[DFT-PBEsol] Ta (Im-3m), Al on Ta's site at the 1/2⟨111⟩ 71° mixed dislocation, Burgers vector 1/2⟨111⟩, line along ⟨111⟩, glide plane (110), one defect per 8.5 Å of line: distance from Al to its nearest atom (at the core) = 2.59 Å, Löwdin charge of Al (at the core) = -0.54 e, distance of its best site from the core's centre = 1.4 Å, excess Voronoi volume of its best site in the clean core = -4.4 %